The etch step (*N)(*O)2Si(OH) + H2O(g) + H2O(g) → (*O)2Si(OH)2 + *NH + H2O(g) (H2O breaking the Si-N back bond, with a second H2O as the proton's relay) on amorphous Si2N2O with 1.7 NH2, 3.4 OH and 3.4 NH per nm² (at the Si that starts bonded to O at 1.62, O at 1.63, O at 1.63 and N at 1.71 Å, whose 1.71 Å bond breaks, 1.18 nm² cell) was studied in r²SCAN+rVV10 (remark: one patch of a glass that a learned potential made; one site of one small amorphous model; the surface is metastable, as it has a lower form), where its Hirshfeld partial charge on the reacting silicon in the transition state equals 0.54 e.
Within r²SCAN, an O atom (bonded to 3 Ga and 1 Zn; 3.81 Å from the defect) at an O vacancy holding two H (charge +2; as one H on metal and a hydroxyl; the missing O was bonded to 2 Ga and 2 Zn; nearest metals Ga at 1.7 Å, Ga at 2.3 Å, Zn at 2.4 Å, Zn at 2.5 Å and Ga at 3.5 Å) in amorphous Ga-Zn mixed oxide with a molar Ga-to-Zn ratio of 2:1 (remark: not checked against measurements; a learned potential made the glass; without the cell's charged background, about 0.2 eV higher per unit of positive charge; with the core hole its sign may differ) is found to have an initial-state O 1s core-level binding energy shift relative to the O average in the defect-free film of 0.48 eV and a ΔEB(O 1s, initial state) with respect to the same site in the defect-free cell of 0.21 eV.
A tin–vacancy defect pair (Sn_Ga–V_Ga) in GaAs (spin state with total moment 1 μB for defect charge -1 and 0 μB for defect charge -2) was studied in DD-r²SCAN + one-dimensional multiphonon theory with HSE06 coupling (remark: from an extrapolated curve; other routes probably dominate; such values missed their lab check badly, and real capture can be far faster), where its electron-capture cross section of the -1 charge state at 300 K, direct multiphonon process equals 1.1e-20 cm².
An O atom (neighbours Zn at 1.88 Å (which has 4 O), In at 2.09 Å (5 O), In at 2.13 Å (6 O); 3.49 Å from the defect) at an O vacancy (charge +2; the missing O was bonded to 3 In; nearest metals In at 2.1 Å, In at 2.5 Å, In at 2.8 Å, Zn at 3.0 Å and Zn at 3.3 Å) in amorphous In-Zn mixed oxide with a molar In-to-Zn ratio of 2:1 was studied in HSE06 ΔSCF on r²SCAN geometries (remark: not checked against measurements; a learned potential made the glass; includes a lasting rearrangement of the glass; without the cell's charged background, about 0.2 eV higher per unit of positive charge), where its XPS chemical shift ΔEb of the O 1s level relative to its mean in the defect-free film equals -0.24 eV.
Within rev-vdW-DF2//r²SCAN+rVV10, the etch step (*Ge)3Ge(OH) + H2O(g) + H2O(g) → (*Ge)2Ge(OH)2 + *GeH + H2O(g) (H2O breaking the Ge-Ge back bond, with a second H2O as the proton's relay) on Ge(111) surface with each topmost Ge atom bonded to one H atom (lateral cell size: 1.25 nm²) (remark: not checked against measurements) is found to have a pre-reaction coadsorption energy of the two molecules (negative values indicate binding) of -0.86 eV, a relative energy of the separated products (separated reactants = 0) of 0.75 eV, an overall reaction energy at the best site identified (reactants and products both separated) of 0.68 eV, a reaction energy from separated reactants to adsorbed products of 0.44 eV and a desorption energy E_des of the volatile product of 0.31 eV.
Within r²SCAN, a Ga atom (bonded to 4 O; 3.23 Å from the defect) at an O vacancy (charge +2; the missing O was bonded to 1 In and 2 Ga; nearest metals Ga at 2.0 Å, In at 2.4 Å, Ga at 3.0 Å, Ga at 3.1 Å and Ga at 3.2 Å) in amorphous mixed oxide of indium, gallium and zinc in the atomic proportions 1:2:1 (remark: not checked against measurements; a learned potential made the glass; without the cell's charged background, about 0.2 eV higher per unit of positive charge; with the core hole its sign may differ) is found to have an initial-state Ga 1s core-level binding energy shift relative to the Ga average in the defect-free film of 0.51 eV and a ΔEB(Ga 1s, initial state) with respect to the same site in the defect-free cell of -0.11 eV.
A gold dopant on a germanium site (Au_Ge) in rutile GeO₂ (spin magnetic moments of 0 and 1 μB in charge states +1 and 0, respectively, metastable in charge state 0) was studied in HSE06, where its (+/0) charge transition level above the VBM equals 2.00 eV and its (+/0) charge transition level below the CBM equals 1.77 eV.
Within r²SCAN ΔSCF on r²SCAN+rVV10 geometries, a Cl atom (bonded to Nb) of intact adsorbed NbCl5 on uncovered (111) face of iridium (surface coverage 0.98 nm⁻²) (remark: its lab check passed, but had no case like this; a charge-transfer final state, so the main line may lie higher) is found to have a Cl 2p3/2 BE (vs. EF, one-point calibration to experiment) of 197.65 eV.
Within HSE06, a beryllium–vacancy defect pair (Be_B–V_B) in cubic BN (lowest formation energy configuration for each q) (remark: the spin is unsure; not checked against measurements) is found to have a V_rel (q = 0) of 4.8 Å3, a lowest (most negative or least positive) strain derivative of the formation energy among defect orientations, (001) biaxial tension, q = 0 of -206 meV/%, an upper bound over defect orientations of the formation energy change per unit tensile biaxial strain in the (001) plane, defect charge 0 of -158 meV/%, a dE_f/dε for uniaxial stress ∥ [110] (ε > 0 in tension, q = 0, min. over orientations) of -119 meV/% and a strain derivative of the defect formation energy for uniaxial stress along [110] (tensile strain positive), charge state 0, maximum over defect orientations of -40 meV/%.
a 2-atom Cu cluster on the bare m-WO₃(001) surface (before reaction with the surface) was studied in rev-vdW-DF2 (remark: the same calculation in r2SCAN+rVV10 missed its lab check; the two forms lie at unlike depths, so it's no preference of shape), where its energy change on going from the flat-lying to the heaped or upright form equals 1.58 eV.
Zn migration by the vacancy mechanism in Ti2AlC (P63/mmc) (on Al's site, paired with a vacancy of Al) was studied in RPBE on r²SCAN geometries (remark: not checked against measurements), where its vacancy–solute binding energy, positive for attraction equals 0.07 eV.
Within HISS, Zn-on-Hf substitutional defect near the amorphous HfO₂/amorphous In₃GaZn₂O₈ heterointerface (within a-HfO₂, 1.7 Å beyond interface 2, first shell of 6 O) (remark: one site in one model; involves a charge at which the stack's own anions bond to each other; not converged with the cell's size; the same calculation in HSE06 missed its lab check) is found to have a +2/0 CTL referenced to the VBM of amorphous In₃GaZn₂O₈ of 1.80 eV and a 0/-2 CTL referenced to the VBM of amorphous In₃GaZn₂O₈ of 2.26 eV.
Within DD-PBE0 on HSE06 geometries, Nb on Zr's site next to interstitial F in monoclinic ZrO2 (P21/c) (charge -1, spin 1/2, about C1 symmetry, nucleus: Zr with 7 O at 2.05 to 2.30 Å, 3.38 Å from the atom with the most spin) (remark: hardly checked against measurements for such a metal; the isotropic part lacks core polarization) is found to have a Zr-91 spin-dipolar hyperfine constant A_dip (A∥ = A_iso + 2A_dip) of 0.41 MHz.
A Si atom (bonded to 4 Si at 2.34 to 2.35 Å; 2.6 Å from the defect's centre; 8.7 Å into the Si from the interface) at interstitial H (charge -1; 8.4 Å into the Si from the interface) in a stack of SiO2 on Si(110) was studied in HSE06 ΔSCF (remark: atoms' shifts narrowly missed their lab check; one small model of the interface; the frozen core made Si's shifts 12% too large in test molecules), where its Si 2p core-level shift (CLS) referenced to the same atom in the defect-free cell equals -0.56 eV.
Within r²SCAN on r²SCAN+rVV10 geometries, a surface Co atom (bonded to 9 Co, and to 2 C of the adsorbate; 0.1 Å above the adsorbate-free surface's top heavy atom; one of 3 alike) beside intact adsorbed thiophene on bare Co(0001) (coverage 1.19 per nm²) (remark: at best metastable, as a reacted form is lower) is found to have a Bader charge on Co in the ground state of 0.09 e, a Bader charge of Co with the core hole (hole charge included) of -0.01 e, a Co local magnetic moment (spin part, ground state) of 1.46 μ_B, a local spin moment of Co in the presence of the core hole of 0.32 μ_B and a difference between the highest and lowest initial-state Co 2p3/2 shifts of like atoms of 0.16 eV.
Within PBEsol, the band of the bend of OH bonded to Hf and two La (the highest in wavenumber of 3 such; one mode per cell) at the reacting site before the step O-H* + O-HfCl3* → (O)2HfCl2* + HCl (earlier: HfCl4 binds at O-H and loses Cl as HCl) on hydroxylated hexagonal La2O3(0001), with 10.0 OH per nm² (1.2 nm² cell) (remark: such values missed their lab check in r2SCAN+rVV10; one of several forms of this termination) is found to have a ν̃_harm of 820 cm⁻¹.